First-principles data

formula	symmetry	case	theory	elastic Debye temperature [K]
orthorhombic Pd3 Rh1	Pmmn	-	DFT-PBEsol	314.8
tetragonal Ga1 Nb2	I4/mmm	-	DFT-PBEsol	375.2
orthorhombic Co3 Ni1 Si4 Ta2	C222	lattice parameters set to Hf2Co3NiSi4 values	DFT-PBEsol	429.9
triclinic Mn1 Ni1 Pd4	P-1	-	MACE-MPA-0 (machine-learned potential)	302.4
Ag5Pd3	P2/m	-	DFT-PBEsol	271.7
VPdS2	P-6m2	-	DFT-HSE06	430.3
orthorhombic As3 Bi1 La4 Mg4 O2	Amm2	lattice parameters set to Mg4La4BiSb3O2 values	DFT-r2SCAN	295.2
orthorhombic La2 N3 O1 Ta1	Immm	-	DFT-PBEsol	459.2
Rh3AgCu2Al2	Pmmm	-	DFT-HSE06	410.9
hexagonal Al1 Hf1 Ni1 Pd1	P63mc	-	SevenNet-0 (machine-learned potential)	269.3
monoclinic C1 Hf1 Nb1 Zn1	P2/m	-	DFT-r2SCAN	341.7
Sc4AlSeS2	P2/m	-	DFT-r2SCAN	452.9
K4Na2SbBi	P-6m2	-	DFT-r2SCAN	183.6
orthorhombic Au1 Mo1 Pt1	Cmmm	lattice parameters set to MoPdPt values	DFT-r2SCAN	329.5
tetragonal ordered Ge0.2Si0.8	I41/amd	-	DFT-HSE06	567.1
B2 nickel monoaluminide	Pm-3m	-	DFT-r2SCAN	545.4